acid hydrolysis of the Si–F bond in Si(SiH₃)₃–F (a cluster model of halogen-etched silicon) by H₃O⁺ in aqueous solution, no further explicit waters, etchant at 1 mol/L, direct path with no adduct by DLPNO-CCSD(T)/CBS//B3LYP-D4 plus ωB97M-V/SMD solvation (remark: this method missed its lab check; with so few waters the separated reactants lie too high, so the etchant seems too reactive) → Gibbs energy change ΔG for forming the prereaction complex from the separated reactants at 25 °C 22.7 kJ mol⁻¹, Gibbs free energy of the transition state (Si–O formation, Si–F cleavage and H transfer) relative to the separated reactants at 25 °C 194.3 kJ mol⁻¹, relative Gibbs energy of the post-reaction complex (25 °C, separated reactants as zero) 70.9 kJ mol⁻¹
SiH(GeH₃)₂-SiH₃ + HF reaction in water (Si-Si cleavage, SiGe cluster model), 1 M etchant, +3 explicit H2O, direct reaction, no adduct formed by PBE0-D3(BJ)/SMD//B3LYP-D4 (remark: this method missed its lab check) → Gibbs energy change ΔG for forming the prereaction complex from the separated reactants at 25 °C 28.5 kJ mol⁻¹, ΔG‡ relative to separated reactants (Si-F forming, Si-Si breaking, 3 H transfers, 25 °C) 126.4 kJ mol⁻¹, relative Gibbs energy of the post-reaction complex (25 °C, separated reactants as zero) -11.5 kJ mol⁻¹
HF attack on a Si(OH)₃-OSiH₃ cluster representing SiO₂ with Si–O bond rupture in aqueous medium, associative pathway, 6 additional explicit waters, etchant concentration 1 mol/L by r²SCAN-D4/SMD//B3LYP-D4 (remark: this method missed its lab check) → Gibbs energy change ΔG for forming the prereaction complex from the separated reactants at 25 °C 7.0 kJ mol⁻¹, Gibbs free energy of the first transition state (Si-F bond formation) relative to the separated reactants at 25 °C 47.7 kJ mol⁻¹, ΔG of the first intermediate (adduct) vs. separated reactants at 25 °C 30.9 kJ mol⁻¹, Gibbs free energy change from the isolated reactants to the second transition state (hydrogen transfer) at 25 °C 33.9 kJ mol⁻¹, relative Gibbs energy of the adduct INT2 (25 °C, separated reactants as zero) 37.4 kJ mol⁻¹, relative Gibbs energy of the post-reaction complex (25 °C, separated reactants as zero) 7.1 kJ mol⁻¹
Si–O bond cleavage in Si(OH)₂F-OSi(OH)₃ (SiO₂ cluster model) by HF₂⁻ and NH₄⁺ in aqueous solution, 3 additional explicit water molecules, 1 M preassociated etchant, associative pathway by ωB97M-V/SMD//B3LYP-D4 (remark: this method missed its lab check) → Gibbs energy change ΔG for forming the prereaction complex from the separated reactants at 25 °C 12.1 kJ mol⁻¹, Gibbs free energy of the first transition state (Si-F bond formation) relative to the separated reactants at 25 °C 25.7 kJ mol⁻¹, ΔG of the first intermediate (adduct) vs. separated reactants at 25 °C 10.7 kJ mol⁻¹, relative Gibbs energy of the adduct INT2 (25 °C, separated reactants as zero) 39.0 kJ mol⁻¹, Gibbs free energy of TS3 (Si-O bond cleavage) relative to the separated reactants at 25 °C 41.6 kJ mol⁻¹, relative Gibbs energy of the post-reaction complex (25 °C, separated reactants as zero) -12.3 kJ mol⁻¹
NH₃ attack on a Sn(OH)₃-OSn(OH)₃ cluster representing SnO₂ with Sn–O bond rupture in aqueous medium, plus 3 explicit H2O, etchant conc. 1 M, route beginning with attachment of the incoming group to the metal by r²SCAN-D4/SMD//B3LYP-D4 (remark: this method missed its lab check; includes the metal's uptake of water; the metal may hold too few waters; forms with a further bridge, which can be much lower, were left out) → Gibbs energy change ΔG for forming the prereaction complex from the separated reactants at 25 °C -107.1 kJ mol⁻¹, Gibbs free energy of the first transition state (Sn-N bond formation) relative to the separated reactants at 25 °C -65.7 kJ mol⁻¹, ΔG of the intermediate vs. separated reactants (bond intact, new ligand other than H2O on the metal, 25 °C) -137.0 kJ mol⁻¹, G_rel(TS2) at 25 °C (Sn–O bond rupture, isolated reactants = 0) -78.7 kJ mol⁻¹, relative Gibbs energy of the post-reaction complex (25 °C, separated reactants as zero) -85.7 kJ mol⁻¹
HF-mediated Si–N bond cleavage in the Si(NH₂)₃-NH₂ cluster model of SiN_x in water, associative pathway, 3 additional explicit waters, etchant concentration 1 mol/L by ωB97M-V/SMD//B3LYP-D4 (remark: this method missed its lab check) → Gibbs energy change ΔG for forming the prereaction complex from the separated reactants at 25 °C -1.8 kJ mol⁻¹, Gibbs free energy of the first transition state (Si-F bond formation) relative to the separated reactants at 25 °C 5.6 kJ mol⁻¹, G(adduct intermediate) − G(separated reactants) at 25 °C -48.8 kJ mol⁻¹, G_rel(TS2) at 25 °C (Si–N bond rupture, isolated reactants = 0) -32.3 kJ mol⁻¹, relative Gibbs energy of the post-reaction complex (25 °C, separated reactants as zero) -97.4 kJ mol⁻¹
the aqueous cleavage of the Si-N bond of Si(OH)3-NHCH3 (a cluster model of SiCN) by HF, 3 further explicit waters, etchant at 1 mol/L, associative path by r²SCAN-D4/SMD//B3LYP-D4 (remark: this method missed its lab check) → Gibbs energy change ΔG for forming the prereaction complex from the separated reactants at 25 °C -19.8 kJ mol⁻¹, Gibbs free energy of the first transition state (Si-F bond formation) relative to the separated reactants at 25 °C -8.2 kJ mol⁻¹, G(adduct intermediate) − G(separated reactants) at 25 °C -54.3 kJ mol⁻¹, G_rel(TS2) at 25 °C (Si–N bond rupture, isolated reactants = 0) -35.0 kJ mol⁻¹, relative Gibbs energy of the post-reaction complex (25 °C, separated reactants as zero) -74.8 kJ mol⁻¹
Si-N bond-breaking reaction in wet etching of silicon nitride by aqueous F⁻ (cluster model SiF₃-NHSiH₃), associative pathway, 3 additional explicit waters, etchant concentration 1 mol/L by LC-ωPBE-D3(BJ)/SMD//B3LYP-D4 (remark: this method missed its lab check) → Gibbs energy change ΔG for forming the prereaction complex from the separated reactants at 25 °C 23.7 kJ mol⁻¹, ΔG of the first intermediate (adduct) vs. separated reactants at 25 °C -26.6 kJ mol⁻¹, Gibbs energy of the Si–O bond-forming transition state (TS2) at 25 °C measured from the reactants at infinite separation 10.6 kJ mol⁻¹, relative Gibbs energy of the adduct INT2 (25 °C, separated reactants as zero) 5.7 kJ mol⁻¹, TS3 Gibbs energy vs. free reactants (2 H transfers, 25 °C) 18.3 kJ mol⁻¹, Int3 adduct free energy vs. free reactants (25 °C) -48.1 kJ mol⁻¹
rupture of the Si–O linkage of Si(OSiH₃)₂F-OSiH₃ (a molecular model of SiO₂) on attack by HF together with CH3COOH in water, 3 additional explicit water molecules, 1 M preassociated etchant, associative pathway by ωB97M-V/C-PCM//B3LYP-D4 (remark: this method missed its lab check) → Gibbs energy change ΔG for forming the prereaction complex from the separated reactants at 25 °C 43.8 kJ mol⁻¹, Gibbs free energy of the first transition state (Si-F bond formation) relative to the separated reactants at 25 °C 58.2 kJ mol⁻¹, ΔG of the first intermediate (adduct) vs. separated reactants at 25 °C 49.9 kJ mol⁻¹, relative Gibbs energy of the adduct INT2 (25 °C, separated reactants as zero) 52.7 kJ mol⁻¹, relative Gibbs energy of the post-reaction complex (25 °C, separated reactants as zero) 37.8 kJ mol⁻¹
silicon–hydrogen bond cleavage by the HF₂⁻ ion in water for silicon modeled as a SiH(SiH₃)₂-H cluster, associative pathway, 3 additional explicit waters, etchant concentration 1 mol/L by ωB97M-V/C-PCM//B3LYP-D4 (remark: this method missed its lab check) → Gibbs energy change ΔG for forming the prereaction complex from the separated reactants at 25 °C 35.9 kJ mol⁻¹, ΔG‡(TS1) relative to separated reactants (Si–F formation + 2 H transfers, 25 °C) 72.6 kJ mol⁻¹, G(adduct intermediate) − G(separated reactants) at 25 °C 65.2 kJ mol⁻¹, ΔG(TS2, Si–H cleavage + H transfer) vs. separated reactants at 25 °C 80.8 kJ mol⁻¹, relative Gibbs energy of the post-reaction complex (25 °C, separated reactants as zero) -43.2 kJ mol⁻¹
the aqueous cleavage of the Si-O bond of Si(CH2Cl)(OH)2-OSiH3 (a cluster model of a low-k film or a silane's monolayer) by F⁻, 3 further explicit waters, etchant at 1 mol/L, associative path by ωB97M-V/SMD//B3LYP-D4 (remark: this method missed its lab check) → Gibbs energy change ΔG for forming the prereaction complex from the separated reactants at 25 °C 13.5 kJ mol⁻¹, Gibbs free energy of the first transition state (Si-F bond formation) relative to the separated reactants at 25 °C 38.2 kJ mol⁻¹, G(adduct intermediate) − G(separated reactants) at 25 °C 29.4 kJ mol⁻¹, G_rel(TS2) at 25 °C (Si–O bond rupture, isolated reactants = 0) 61.9 kJ mol⁻¹, relative Gibbs energy of the post-reaction complex (25 °C, separated reactants as zero) 35.7 kJ mol⁻¹
oxidation of the Ge–Ge bond in the germanium cluster model Ge(GeH₃)₂F–GeH₃ by peracetic acid in aqueous solution, +3 explicit H2O, 1 M etchant, 1-step oxidation by LC-ωPBE-D3(BJ)/SMD//B3LYP-D4 (remark: this method missed its lab check) → Gibbs energy change ΔG for forming the prereaction complex from the separated reactants at 25 °C 19.2 kJ mol⁻¹, Gibbs energy of the transition state relative to the separated reactants (3 Ge-O bonds form, Ge-Ge breaks, O-O breaks and H transfer, 25 °C) 148.4 kJ/mol, relative Gibbs energy of the post-reaction complex (25 °C, separated reactants as zero) -357.5 kJ mol⁻¹
water-induced Ge–N bond breaking at an oxidized germanium nitride surface under aqueous conditions (cluster model: Ge(OH)₃-NH₂), +3 explicit H2O, pure H2O, associative by ωB97M-V/C-PCM//B3LYP-D4 (remark: this method missed its lab check) → Gibbs energy change ΔG for forming the prereaction complex from the separated reactants at 25 °C 10.3 kJ mol⁻¹, ΔG‡(TS1) relative to separated reactants (Ge–O formation + 2 H transfers, 25 °C) 42.9 kJ mol⁻¹, G(adduct intermediate) − G(separated reactants) at 25 °C -9.1 kJ mol⁻¹, G_rel(TS2) at 25 °C (Ge–N bond rupture, isolated reactants = 0) 0.5 kJ mol⁻¹, relative Gibbs energy of the post-reaction complex (25 °C, separated reactants as zero) -16.1 kJ mol⁻¹
aqueous-phase rupture of the Sn–O linkage by HCl in a tin-oxo photoresist modeled as the cluster Sn(OH)₃-OSn(OH)₂CH₃, route starting with metal binding of the new group, in 1 M pre-associated etchant with 3 extra explicit solvent waters by ωB97M-V/C-PCM//B3LYP-D4 (remark: this method missed its lab check; includes the metal's uptake of water; the metal may hold too few waters; forms with a further bridge, which can be much lower, were left out) → Gibbs energy change ΔG for forming the prereaction complex from the separated reactants at 25 °C -55.5 kJ mol⁻¹, Gibbs free energy of the first transition state (Sn-Cl bond formation) relative to the separated reactants at 25 °C -40.3 kJ mol⁻¹, ΔG of the intermediate vs. separated reactants (bond intact, new ligand other than H2O on the metal, 25 °C) -102.4 kJ mol⁻¹, G_rel(TS2) at 25 °C (Sn–O bond rupture, isolated reactants = 0) -72.4 kJ mol⁻¹, relative Gibbs energy of the post-reaction complex (25 °C, separated reactants as zero) -94.2 kJ mol⁻¹
aqueous cleavage of the Si-Si bond of SiH(OH)-SiH2 in the ring SiH(OH)(SiH2)4 (a cluster model of amorphous silicon) by HF, associative pathway, 3 additional explicit waters, etchant concentration 1 mol/L by PBE0-D3(BJ)/SMD//B3LYP-D4 (remark: this method missed its lab check) → Gibbs energy change ΔG for forming the prereaction complex from the separated reactants at 25 °C 13.9 kJ mol⁻¹, ΔG‡(TS1) relative to separated reactants (Si–F formation + 2 H transfers, 25 °C) 52.6 kJ mol⁻¹, ΔG of the first intermediate (adduct) vs. separated reactants at 25 °C 49.2 kJ mol⁻¹, ΔG(separated reactants → TS2) for Si–Si bond cleavage at 25 °C 73.2 kJ mol⁻¹, relative free energy of the bond-cleaved second intermediate bearing a new group on its center (25 °C, sum of isolated reactants set to zero) 55.5 kJ mol⁻¹, relative Gibbs energy of the post-reaction complex (25 °C, separated reactants as zero) -77.0 kJ mol⁻¹
reaction of the F⁻ anion with In(OH)₂(H₂O)–OIn(OH)₂(H₂O) (model compound for In₂O₃) that cleaves the In–O linkage in water, plus 3 explicit H2O, etchant conc. 1 M, route beginning with attachment of the incoming group to the metal by LC-ωPBE-D3(BJ)/SMD//B3LYP-D4 (remark: this method missed its lab check; includes the metal's uptake of water; the metal may hold too few waters; forms with a further bridge, which can be much lower, were left out) → Gibbs energy change ΔG for forming the prereaction complex from the separated reactants at 25 °C -9.5 kJ mol⁻¹, Gibbs free energy of the first transition state (In-F bond formation) relative to the separated reactants at 25 °C 16.7 kJ mol⁻¹, ΔG of the intermediate vs. separated reactants (bond intact, new ligand other than H2O on the metal, 25 °C) -24.2 kJ mol⁻¹, G_rel(TS2) at 25 °C (In–O bond rupture, isolated reactants = 0) 5.5 kJ mol⁻¹, relative Gibbs energy of the post-reaction complex (25 °C, separated reactants as zero) -7.1 kJ mol⁻¹
Ge-N cleavage by aqueous HF₂⁻ etchant on surface-oxidized Ge nitride (surface cluster model Ge(OH)₃-NHGe(OH)₃), associative pathway, 3 additional explicit waters, etchant concentration 1 mol/L by r²SCAN-D4/SMD//B3LYP-D4 (remark: this method missed its lab check) → Gibbs energy change ΔG for forming the prereaction complex from the separated reactants at 25 °C -3.6 kJ mol⁻¹, ΔG of the first intermediate (adduct) vs. separated reactants at 25 °C -13.3 kJ mol⁻¹, Gibbs free energy change from the isolated reactants to the second transition state (hydrogen transfer) at 25 °C -1.8 kJ mol⁻¹, relative Gibbs energy of the adduct INT2 (25 °C, separated reactants as zero) -36.4 kJ mol⁻¹, Gibbs free energy of TS3 (Ge-N bond cleavage) relative to the separated reactants at 25 °C -8.6 kJ mol⁻¹, relative Gibbs energy of the post-reaction complex (25 °C, separated reactants as zero) -32.7 kJ mol⁻¹
the aqueous cleavage of the Si-O bond of Si(OH)3-OCH3 (a cluster model of deposited SiO2) by acid hydrolysis with H3O⁺, 3 further explicit waters, etchant at 1 mol/L, associative path by ωB97M-V/C-PCM//B3LYP-D4 (remark: this method missed its lab check; probably too high, as the hydronium must stay beside the bond) → Gibbs energy change ΔG for forming the prereaction complex from the separated reactants at 25 °C 25.8 kJ mol⁻¹, Gibbs free energy of the first transition state (Si-O bond formation and H transfer) relative to the separated reactants at 25 °C 66.4 kJ mol⁻¹, G(adduct intermediate) − G(separated reactants) at 25 °C 53.6 kJ mol⁻¹, relative Gibbs energy of TS2 (Si-O cleavage and H transfer, 25 °C, separated reactants = 0) 64.8 kJ mol⁻¹, relative Gibbs energy of the post-reaction complex (25 °C, separated reactants as zero) 27.8 kJ mol⁻¹
the aqueous cleavage of the Ge-H bond of Ge(OH)3-H by HF, 3 further explicit waters, etchant at 1 mol/L, associative path by PBE0-D3(BJ)/SMD//B3LYP-D4 (remark: this method missed its lab check) → Gibbs energy change ΔG for forming the prereaction complex from the separated reactants at 25 °C 18.5 kJ mol⁻¹, ΔG‡(TS1) relative to separated reactants (Ge–F formation + 2 H transfers, 25 °C) 44.0 kJ mol⁻¹, G(adduct intermediate) − G(separated reactants) at 25 °C 40.7 kJ mol⁻¹, ΔG(TS2, Ge–H cleavage + H transfer) vs. separated reactants at 25 °C 115.9 kJ mol⁻¹, relative Gibbs energy of the post-reaction complex (25 °C, separated reactants as zero) 5.2 kJ mol⁻¹
wet-etch step in which OH⁻(aq) breaks the Ge-Ge bond of Ge(SiH₃)₂(OH)-GeH₃ (cluster model of SiGe), associative pathway, 3 additional explicit waters, etchant concentration 1 mol/L by LC-ωPBE-D3(BJ)/SMD//B3LYP-D4 (remark: this method missed its lab check) → Gibbs energy change ΔG for forming the prereaction complex from the separated reactants at 25 °C 12.3 kJ mol⁻¹, Gibbs free energy of the first transition state (Ge-O bond formation and H transfer) relative to the separated reactants at 25 °C 36.5 kJ mol⁻¹, ΔG of the first intermediate (adduct) vs. separated reactants at 25 °C 34.6 kJ mol⁻¹, ΔG(separated reactants → TS2) for Ge–Ge bond cleavage at 25 °C 110.8 kJ mol⁻¹, relative free energy of the bond-cleaved second intermediate bearing a new group on its center (25 °C, sum of isolated reactants set to zero) 77.1 kJ mol⁻¹, TS3 free energy referenced to the free reactants (H transfer, 25 °C) 93.9 kJ mol⁻¹
aqueous cleavage of the In-O bond of In(OH)2(H2O)-OSn(OH)3 (a cluster model of an oxide of In, Ga, Zn or Sn, such as IGZO or ITO) by HF, plus 3 explicit H2O, etchant conc. 1 M, route beginning with attachment of the incoming group to the metal by r²SCAN-D4/SMD//B3LYP-D4 (remark: this method missed its lab check; includes the metal's uptake of water; the metal may hold too few waters; forms with a further bridge, which can be much lower, were left out) → Gibbs energy change ΔG for forming the prereaction complex from the separated reactants at 25 °C -92.9 kJ mol⁻¹, Gibbs free energy of the first transition state (In-F bond formation) relative to the separated reactants at 25 °C -68.3 kJ mol⁻¹, ΔG of the intermediate vs. separated reactants (bond intact, new ligand other than H2O on the metal, 25 °C) -116.3 kJ mol⁻¹, G_rel(TS2) at 25 °C (In–O bond rupture, isolated reactants = 0) -72.4 kJ mol⁻¹, relative Gibbs energy of the post-reaction complex (25 °C, separated reactants as zero) -84.2 kJ mol⁻¹
HBr attack on a Ga(OH)₂(H₂O)-SbH₂ cluster representing GaSb with Ga–Sb bond rupture in aqueous medium, 1 M pre-complexed etchant, +3 explicit H2O, direct reaction, no adduct formed by ωB97M-V/SMD//B3LYP-D4 (remark: this method missed its lab check; includes the metal's uptake of water; the metal may hold too few waters) → Gibbs energy change ΔG for forming the prereaction complex from the separated reactants at 25 °C -33.4 kJ mol⁻¹, free energy of activation for step 1 (hydrogen transfer) relative to the separate reactants at 25 °C 61.2 kJ mol⁻¹, relative Gibbs free energy of the intermediate at 25 °C (bond not yet cleaved, nothing new on the metal centre apart from water, separated reactants = 0) 27.6 kJ mol⁻¹, Gibbs energy of the second transition state relative to the separated reactants (Ga-Br forms and Ga-Sb breaks, 25 °C) 40.0 kJ/mol, relative Gibbs energy of the post-reaction complex (25 °C, separated reactants as zero) -15.2 kJ mol⁻¹
NH₃-mediated Si–N bond cleavage in the Si(NH₂)₂F-NHSiH₃ cluster model of SiN_x in water, associative pathway, 3 additional explicit waters, etchant concentration 1 mol/L by ωB97M-V/SMD//B3LYP-D4 (remark: this method missed its lab check) → Gibbs energy change ΔG for forming the prereaction complex from the separated reactants at 25 °C 28.4 kJ mol⁻¹, ΔG of the first intermediate (adduct) vs. separated reactants at 25 °C 27.1 kJ mol⁻¹, Gibbs free energy change from the isolated reactants to the second transition state (hydrogen transfer) at 25 °C 27.5 kJ mol⁻¹, relative Gibbs energy of the adduct INT2 (25 °C, separated reactants as zero) -17.4 kJ mol⁻¹, G_rel of the 3rd TS (Si-N bond-forming step, T = 25 °C, zero at separated reactants) 47.2 kJ mol⁻¹, Int3 adduct free energy vs. free reactants (25 °C) 33.2 kJ mol⁻¹
Al–O bond scission in AlF₂(H₂O)-OAl(OH)₂(H₂O), a molecular model of Al₂O₃, via acidic hydrolysis with H₃O⁺ in water, microsolvated by 3 additional H2O, c(etchant) = 1 mol/L, bond hydrolysis by r²SCAN-D4/SMD//B3LYP-D4 (remark: this method missed its lab check; includes the metal's uptake of water; the metal may hold too few waters; forms with a further bridge, which can be much lower, were left out) → Gibbs energy change ΔG for forming the prereaction complex from the separated reactants at 25 °C -44.3 kJ mol⁻¹, free energy barrier to Al–O bond breaking measured from the isolated reactants at 25 °C 7.6 kJ mol⁻¹, relative Gibbs energy of the post-reaction complex (25 °C, separated reactants as zero) -21.7 kJ mol⁻¹
solution-phase Si-Si bond oxidation of Si(OH)₃-SiH₃ (Si cluster model, oxidizer: H₂O₂, solvent: water), 3 additional explicit water molecules, 1 M etchant, stepwise oxidation by ωB97M-V/SMD//B3LYP-D4 (remark: this method missed its lab check) → Gibbs energy change ΔG for forming the prereaction complex from the separated reactants at 25 °C 20.8 kJ mol⁻¹, ΔG of the first intermediate (adduct) vs. separated reactants at 25 °C 73.1 kJ mol⁻¹, relative Gibbs energy of the adduct INT2 (25 °C, separated reactants as zero) 55.9 kJ mol⁻¹, Gibbs energy of the third transition state relative to the separated reactants (Si-O forms, Si-Si breaks, O-O breaks and 2 H transfers, 25 °C) 104.3 kJ/mol, relative Gibbs energy of the post-reaction complex (25 °C, separated reactants as zero) -535.2 kJ mol⁻¹
Si–N bond cleavage in Si(NHSiH₃)₂F-NHSiH₃ (a silicon nitride cluster model) by HF₂⁻ with NH₄⁺ in aqueous solution, 3 additional explicit water molecules, 1 M preassociated etchant, associative pathway by LC-ωPBE-D3(BJ)/SMD//B3LYP-D4 (remark: this method missed its lab check) → Gibbs energy change ΔG for forming the prereaction complex from the separated reactants at 25 °C 31.2 kJ mol⁻¹, Gibbs free energy of the first transition state (Si-F bond formation) relative to the separated reactants at 25 °C 52.6 kJ mol⁻¹, ΔG of the first intermediate (adduct) vs. separated reactants at 25 °C 23.2 kJ mol⁻¹, ΔG‡ of TS2 (2 H transfers) measured from the separated reactants at 25 °C 32.1 kJ mol⁻¹, relative Gibbs energy of the adduct INT2 (25 °C, separated reactants as zero) 3.3 kJ mol⁻¹, Gibbs free energy of TS3 (Si-N bond cleavage) relative to the separated reactants at 25 °C 27.8 kJ mol⁻¹
aqueous Ga(OH)₂(H₂O)-PH₂ + HF₂⁻ reaction (Ga–P cleavage, GaP cluster model), plus 3 explicit H2O, etchant conc. 1 M, route beginning with attachment of the incoming group to the metal by LC-ωPBE-D3(BJ)/SMD//B3LYP-D4 (remark: this method missed its lab check; includes the metal's uptake of water; the metal may hold too few waters) → Gibbs energy change ΔG for forming the prereaction complex from the separated reactants at 25 °C -7.3 kJ mol⁻¹, Gibbs free energy of the first transition state (Ga-F bond formation and H transfer) relative to the separated reactants at 25 °C 28.9 kJ mol⁻¹, ΔG(INT1) at 25 °C relative to separated reactants (scissile bond intact, incoming non-water ligand coordinated to the metal) -19.4 kJ mol⁻¹, Gibbs free energy change from the isolated reactants to the second transition state (hydrogen transfer) at 25 °C 26.6 kJ mol⁻¹, G_rel of intermediate 2 after coordination of a new non-water ligand to the metal and before bond cleavage (25 °C, reference: separated reactants) -2.9 kJ mol⁻¹, relative Gibbs energy of the post-reaction complex (25 °C, separated reactants as zero) -37.8 kJ mol⁻¹
H₃O⁺-mediated acid hydrolysis of SiH₃-F at the silicon–fluorine bond in aqueous media, associative pathway, 3 additional explicit waters, etchant concentration 1 mol/L by ωB97M-V/C-PCM//B3LYP-D4 (remark: this method missed its lab check; probably too high, as the hydronium must stay beside the bond) → Gibbs energy change ΔG for forming the prereaction complex from the separated reactants at 25 °C 33.6 kJ mol⁻¹, G(adduct intermediate) − G(separated reactants) at 25 °C 56.1 kJ mol⁻¹, relative Gibbs energy of TS2 (Si-F cleavage and H transfer, 25 °C, separated reactants = 0) 73.6 kJ mol⁻¹, relative Gibbs energy of the post-reaction complex (25 °C, separated reactants as zero) 68.2 kJ mol⁻¹
Si-N bond-breaking reaction in wet etching of silicon nitride by aqueous F⁻ (cluster model Si(NHSiH₃)(NH₂)₂-NHSiH₃), associative pathway, 3 additional explicit waters, etchant concentration 1 mol/L by PBE0-D3(BJ)/SMD//B3LYP-D4 (remark: this method missed its lab check) → Gibbs energy change ΔG for forming the prereaction complex from the separated reactants at 25 °C 18.5 kJ mol⁻¹, Gibbs free energy of the first transition state (Si-F bond formation) relative to the separated reactants at 25 °C 57.8 kJ mol⁻¹, ΔG of the first intermediate (adduct) vs. separated reactants at 25 °C 43.8 kJ mol⁻¹, relative Gibbs energy of the adduct INT2 (25 °C, separated reactants as zero) 71.7 kJ mol⁻¹, Gibbs free energy of TS3 (Si-N bond cleavage) relative to the separated reactants at 25 °C 83.0 kJ mol⁻¹, relative Gibbs energy of the post-reaction complex (25 °C, separated reactants as zero) 21.3 kJ mol⁻¹
H₂SO₄-promoted Si–N hydrolysis of the silicon nitride model cluster Si(NH₂)₃-NHSiH₃ in water, 3 additional explicit water molecules, 1 M preassociated etchant, associative pathway by r²SCAN-D4/SMD//B3LYP-D4 (remark: this method missed its lab check) → Gibbs energy change ΔG for forming the prereaction complex from the separated reactants at 25 °C -38.6 kJ mol⁻¹, Gibbs free energy of the first transition state (Si-O bond formation) relative to the separated reactants at 25 °C -29.7 kJ mol⁻¹, ΔG of the first intermediate (adduct) vs. separated reactants at 25 °C -65.5 kJ mol⁻¹, relative Gibbs energy of the adduct INT2 (25 °C, separated reactants as zero) -97.1 kJ mol⁻¹, TS3 free energy referenced to the free reactants (H transfer, 25 °C) -94.7 kJ mol⁻¹, Int3 adduct free energy vs. free reactants (25 °C) -108.4 kJ mol⁻¹
aqueous cleavage of the Si-O bond of Si(OH)-O at a corner of the prism Si6O9, on the edge between its two triangles, whose other corners bear H (a cluster model of SiO2) by water, +3 explicit H2O, pure H2O, associative by ωB97M-V/SMD//B3LYP-D4 (remark: this method missed its lab check) → Gibbs energy change ΔG for forming the prereaction complex from the separated reactants at 25 °C 15.6 kJ mol⁻¹, Gibbs free energy of the first transition state (Si-O bond formation) relative to the separated reactants at 25 °C 46.0 kJ mol⁻¹, ΔG of the first intermediate (adduct) vs. separated reactants at 25 °C 42.3 kJ mol⁻¹, relative Gibbs energy of the adduct INT2 (25 °C, separated reactants as zero) 78.1 kJ mol⁻¹, ΔG of TS3 vs. separated reactants (Si-O bond breaking, 2 H transfers, 25 °C) 96.3 kJ mol⁻¹, relative Gibbs energy of the post-reaction complex (25 °C, separated reactants as zero) 13.2 kJ mol⁻¹
the aqueous cleavage of the Si-N bond of Si(NH2)2(OH)-NHSiH3 (a cluster model of silicon nitride) by water (helped by NH4⁺), 3 further explicit waters, etchant at 1 mol/L, associative path by r²SCAN-D4/SMD//B3LYP-D4 (remark: this method missed its lab check) → Gibbs energy change ΔG for forming the prereaction complex from the separated reactants at 25 °C 10.8 kJ mol⁻¹, Gibbs free energy of the first transition state (Si-O bond formation and H transfer) relative to the separated reactants at 25 °C 40.4 kJ mol⁻¹, ΔG of the first intermediate (adduct) vs. separated reactants at 25 °C -12.7 kJ mol⁻¹, Gibbs free energy change from the isolated reactants to the second transition state (hydrogen transfer) at 25 °C 2.2 kJ mol⁻¹, relative Gibbs energy of the adduct INT2 (25 °C, separated reactants as zero) -7.4 kJ mol⁻¹, Int3 adduct free energy vs. free reactants (25 °C) -5.7 kJ mol⁻¹